When a surface Ir atom (bonded to 9 Ir, and to Cl of the adsorbate; 1.2 Å below the adsorbate-free surface's top heavy atom) beside reacted HCl (split into Cl (on Ir) and H (on Ir)) on Ir(111)-(2×2) with 0.25 ML of O in fcc sites (coverage 0.98 per nm²) is calculated with r2SCAN ΔSCF on r2SCAN+rVV10 geometries (remark: other products may be lower), the Ir 4f7/2 BE (vs. EF, one-point calibration to experiment) is 60.58 eV, the binding energy offset of the iridium 4f7/2 photoemission peak from the substrate's own peak is -0.23 eV, the ΔBE_initial(Ir 4f7/2) vs. substrate peak is -0.28 eV and the relaxation contribution to the Ir 4f7/2 chemical shift with respect to the substrate peak is 0.05 eV.
We ran ωB97M-V/SMD//B3LYP-D4 with no outer waters on [Cd(H2O)7]²⁺ + C3H3N2⁻ = [Cd(C3H3N2)(H2O)5]⁺ + 2 H2O (aqueous) (ligand, in any protonation state: pyrazole) (remark: this method missed its lab check; the method's mean absolute error on like measurements is 8.1 log units) and found that its log10 of the complex formation constant at 25 °C is 12.5 and its standard Gibbs free energy of reaction at 25 °C is -71.6 kJ mol⁻¹.